| Formula | System | Functional | Remark | Result |
|---|---|---|---|---|
| Ag_6 on TiN(111) whose next N layer is fully replaced by O | lowest-energy geometry found, no chemical reaction with the support | r²SCAN+rVV10 | this method missed its lab check; an idealized termination | binding energy per atom against isolated adatoms (positive if bound) 0.75 eV; energy to detach one atom as an isolated adatom 1.29 eV; energy per atom relative to the bulk metal 1.14 eV; binding energy per atom against free atoms (positive if bound) 2.03 eV; energy to split into adsorbed clusters of 4 and 2 atoms 1.68 eV; energy to split into adsorbed clusters of 3 and 3 atoms 0.92 eV |
| cluster of 3 Al atoms on adsorbate-free Si(100) in the p(2×2) buckled-dimer reconstruction | lowest-energy geometry found, no chemical reaction with the support | DFT (PBEsol) | the same calculation in r2SCAN+rVV10 missed its lab check | binding energy per atom against isolated adatoms (positive if bound) 0.46 eV; energy to detach one atom as an isolated adatom 0.57 eV; energy per atom relative to the bulk metal -0.01 eV; binding energy per atom against free atoms (positive if bound) 3.82 eV |
| supported Cu cluster of 3 atoms on α-SiO₂(101) (cristobalite) with 4.9 single SiOH/nm² | lowest-energy geometry found, no chemical reaction with the support | rev-vdW-DF2 | the same calculation in r2SCAN+rVV10 missed its lab check; may include a change of the surface itself | binding energy per atom against isolated adatoms (positive if bound) 1.16 eV; energy to detach one atom as an isolated adatom 1.09 eV; energy per atom relative to the bulk metal 1.98 eV; binding energy per atom against free atoms (positive if bound) 1.62 eV |